Relaxed structures from a DFT study of Be on Ga's site next to a vacancy of As in GaAs (F-43m)

They can include metastable forms, forms that only their symmetry keeps from distorting, and reference structures, such as a clean host or a free molecule. Many lattices were held, and may come from another functional. Learned potentials proposed many of the starting structures, and made any amorphous part.

A supercell with the defect (31 As, 1 Be and 31 Ga atoms, charge +2), relaxed in r2SCAN:
63
Lattice="0 0 -11.3358 11.3362 0 0 0 -11.3362 0" pbc="T T T"
As 1.456 -9.974 -9.926
As 7.058 -9.878 -9.946
As 4.252 -7.083 -9.921
As 9.879 -7.057 -9.946
As 7.083 -4.252 -9.921
As 1.418 -4.238 -9.906
As 9.972 -1.456 -9.927
As 4.238 -1.418 -9.906
Ga 0.298 -8.212 -8.792
Ga 8.211 -0.296 -8.793
Ga 5.623 -8.513 -8.489
Ga 2.853 -5.647 -8.51
Ga 8.514 -5.622 -8.489
Ga 5.648 -2.853 -8.511
Ga 0.038 -2.832 -8.434
Ga 2.832 -0.038 -8.434
As 4.25 -9.931 -7.073
As 7.058 -7.057 -7.124
As 4.24 -4.239 -7.073
As 9.931 -4.249 -7.072
As 1.456 -7.077 -7.031
As 7.077 -1.456 -7.031
As 1.355 -1.355 -7.006
Ga 0.005 -5.637 -5.663
Ga 2.817 -2.817 -5.668
Ga 5.637 -0.005 -5.663
Ga 2.833 -8.569 -5.63
Ga 5.644 -5.642 -5.644
Ga 8.57 -2.831 -5.63
Ga 8.211 -8.212 -5.37
Be 0.319 -0.319 -5.349
As 1.355 -9.998 -4.314
As 9.998 -1.354 -4.313
As 7.077 -9.974 -4.211
As 4.239 -7.098 -4.25
As 9.972 -7.077 -4.212
As 1.428 -4.251 -4.239
As 7.098 -4.237 -4.25
As 4.25 -1.428 -4.239
Ga 2.816 -11.334 -2.851
Ga -0.001 -2.816 -2.851
Ga 0.038 -8.57 -2.836
Ga 5.648 -8.493 -2.815
Ga 2.839 -5.669 -2.828
Ga 8.493 -5.647 -2.815
Ga 5.669 -2.839 -2.828
Ga 8.57 -0.038 -2.835
As 4.239 -9.93 -1.428
As 9.931 -9.931 -1.418
As 1.418 -7.098 -1.43
As 7.083 -7.083 -1.416
As 4.253 -4.253 -1.415
As 9.93 -4.239 -1.428
As 1.428 -1.428 -1.417
As 7.098 -1.418 -1.429
Ga 2.852 -8.493 -0.019
Ga 8.515 -8.514 -0.045
Ga 5.664 -5.664 -0.004
Ga 0.024 -5.643 -0.025
Ga 8.493 -2.853 -0.02
Ga 2.839 -2.839 0.001
Ga 0.005 -0.005 -0.03
Ga 5.643 -0.023 -0.024

A supercell with the defect (31 As, 1 Be and 31 Ga atoms, charge +2), relaxed in HSE06:
63
Lattice="0 0 -11.3358 11.3362 0 0 0 -11.3362 0" pbc="T T T"
Ga 2.839 -2.839 -11.333
As 1.458 -9.976 -9.928
As 7.055 -9.877 -9.949
As 4.25 -7.082 -9.922
As 9.877 -7.055 -9.949
As 7.082 -4.25 -9.922
As 1.417 -4.238 -9.905
As 9.975 -1.457 -9.928
As 4.239 -1.417 -9.905
Ga 0.305 -8.204 -8.8
Ga 8.204 -0.304 -8.8
Ga 5.622 -8.512 -8.491
Ga 2.853 -5.648 -8.508
Ga 8.513 -5.623 -8.491
Ga 5.648 -2.853 -8.508
Ga 0.039 -2.831 -8.431
Ga 2.832 -0.04 -8.431
As 4.249 -9.929 -7.074
As 7.055 -7.055 -7.127
As 4.238 -4.238 -7.073
As 9.929 -4.249 -7.075
As 1.457 -7.075 -7.029
As 7.076 -1.457 -7.029
As 1.354 -1.354 -7.001
Ga 0.003 -5.636 -5.664
Ga 2.817 -2.817 -5.666
Ga 5.636 -0.003 -5.664
Ga 2.832 -8.571 -5.628
Ga 5.642 -5.642 -5.646
Ga 8.573 -2.831 -5.628
Ga 8.204 -8.204 -5.363
Be 0.323 -0.322 -5.344
As 1.354 -10.001 -4.314
As 4.239 -7.099 -4.251
As 7.099 -4.238 -4.251
As 10.003 -1.354 -4.313
As 7.076 -9.976 -4.21
As 9.975 -7.075 -4.211
As 1.427 -4.252 -4.24
As 4.251 -1.428 -4.24
Ga 0.001 -2.818 -2.851
Ga 2.817 -0.001 -2.851
Ga 0.039 -8.571 -2.836
Ga 5.648 -8.497 -2.815
Ga 2.839 -5.67 -2.828
Ga 8.496 -5.648 -2.815
Ga 5.67 -2.839 -2.829
Ga 8.573 -0.039 -2.835
As 4.238 -9.932 -1.43
As 9.93 -9.929 -1.419
As 1.417 -7.099 -1.429
As 7.082 -7.082 -1.418
As 4.252 -4.252 -1.415
As 9.931 -4.238 -1.43
As 1.427 -1.428 -1.417
As 7.099 -1.417 -1.429
Ga 2.853 -8.496 -0.02
Ga 8.513 -8.512 -0.045
Ga 5.665 -5.665 -0.003
Ga 0.022 -5.641 -0.026
Ga 8.496 -2.853 -0.02
Ga 0.003 -0.003 -0.032
Ga 5.642 -0.022 -0.026

A supercell with the defect (31 As, 1 Be and 31 Ga atoms, charge +2), relaxed in PBEsol:
63
Lattice="0 0 -11.3358 11.3362 0 0 0 -11.3362 0" pbc="T T T"
Ga 2.839 -2.838 -11.334
As 7.053 -9.873 -9.951
As 9.874 -7.052 -9.951
As 1.461 -9.979 -9.927
As 4.247 -7.077 -9.927
As 1.418 -4.238 -9.907
As 7.077 -4.248 -9.926
As 9.978 -1.461 -9.927
As 4.238 -1.418 -9.906
Ga 0.303 -8.204 -8.8
Ga 8.204 -0.302 -8.8
Ga 5.618 -8.509 -8.494
Ga 2.85 -5.649 -8.509
Ga 8.51 -5.618 -8.494
Ga 5.65 -2.85 -8.509
Ga 0.042 -2.834 -8.431
Ga 2.835 -0.041 -8.43
As 4.251 -9.93 -7.073
As 7.053 -7.052 -7.13
As 4.239 -4.239 -7.074
As 9.93 -4.25 -7.073
As 1.461 -7.076 -7.026
As 7.077 -1.461 -7.026
As 1.356 -1.356 -7.002
Ga 0.005 -5.637 -5.663
Ga 2.819 -2.819 -5.667
Ga 5.637 -0.005 -5.663
Ga 2.835 -8.572 -5.626
Ga 5.644 -5.644 -5.645
Ga 8.573 -2.834 -5.626
Ga 8.204 -8.204 -5.365
Be 0.325 -0.325 -5.342
As 1.355 -10 -4.313
As 10.002 -1.356 -4.311
As 7.077 -9.979 -4.206
As 4.238 -7.097 -4.25
As 9.978 -7.076 -4.207
As 1.428 -4.251 -4.24
As 7.097 -4.238 -4.25
As 4.25 -1.428 -4.24
Ga 2.817 0.001 -2.851
Ga 0.041 -8.572 -2.833
Ga 5.649 -8.496 -2.818
Ga 2.839 -5.669 -2.829
Ga 8.495 -5.649 -2.818
Ga 0 -2.819 -2.849
Ga 5.669 -2.838 -2.829
Ga 8.574 -0.041 -2.833
As 4.238 -9.931 -1.429
As 9.93 -9.93 -1.417
As 1.418 -7.097 -1.43
As 7.076 -7.077 -1.421
As 4.251 -4.25 -1.417
As 9.93 -4.239 -1.428
As 1.428 -1.428 -1.418
As 7.098 -1.418 -1.43
Ga 2.849 -8.496 -0.019
Ga 8.509 -8.508 -0.05
Ga 5.661 -5.661 -0.006
Ga 0.023 -5.644 -0.024
Ga 8.495 -2.85 -0.018
Ga 0.005 -0.005 -0.031
Ga 5.644 -0.022 -0.024

A supercell with the defect (31 As, 1 Be and 31 Ga atoms, charge +2), relaxed in RPBE:
63
Lattice="0 0 -11.3358 11.3362 0 0 0 -11.3362 0" pbc="T T T"
Ga 2.838 -2.837 -11.335
As 1.452 -9.985 -9.914
As 7.062 -9.866 -9.942
As 4.241 -7.077 -9.928
As 9.867 -7.061 -9.942
As 1.416 -4.238 -9.905
As 7.075 -4.243 -9.927
As 9.984 -1.452 -9.914
As 4.239 -1.416 -9.904
Ga 0.262 -8.242 -8.761
Ga 8.243 -0.261 -8.761
Ga 5.616 -8.505 -8.498
Ga 2.841 -5.655 -8.506
Ga 8.506 -5.615 -8.497
Ga 5.655 -2.841 -8.505
Ga 0.043 -2.834 -8.426
Ga 2.835 -0.043 -8.425
As 4.255 -9.93 -7.073
As 7.062 -7.062 -7.136
As 9.931 -4.253 -7.073
As 4.237 -4.237 -7.075
As 1.452 -7.089 -7.02
As 7.09 -1.452 -7.02
As 1.336 -1.336 -6.999
Ga 0.007 -5.639 -5.661
Ga 2.809 -2.809 -5.673
Ga 5.64 -0.007 -5.661
Ga 2.835 -8.576 -5.626
Ga 5.649 -5.649 -5.648
Ga 8.578 -2.834 -5.624
Ga 8.244 -8.244 -5.405
Be 0.302 -0.301 -5.366
As 1.334 -10.001 -4.334
As 4.239 -7.1 -4.251
As 7.099 -4.238 -4.252
As 10.005 -1.336 -4.332
As 7.09 -9.985 -4.215
As 9.984 -7.089 -4.216
As 1.428 -4.248 -4.24
As 4.247 -1.427 -4.241
Ga 2.806 -11.329 -2.861
Ga 11.33 -2.809 -2.859
Ga 0.042 -8.576 -2.833
Ga 5.654 -8.5 -2.827
Ga 2.838 -5.669 -2.83
Ga 8.498 -5.655 -2.827
Ga 5.669 -2.837 -2.83
Ga 8.578 -0.043 -2.833
As 4.236 -9.931 -1.431
As 9.931 -9.93 -1.413
As 1.416 -7.099 -1.429
As 7.075 -7.077 -1.427
As 4.25 -4.25 -1.418
As 9.929 -4.237 -1.431
As 1.427 -1.427 -1.421
As 7.1 -1.416 -1.429
Ga 8.506 -8.505 -0.052
Ga 2.841 -8.5 -0.013
Ga 5.66 -5.662 -0.008
Ga 0.019 -5.648 -0.019
Ga 8.498 -2.842 -0.012
Ga 0.007 -0.007 -0.028
Ga 5.65 -0.018 -0.018
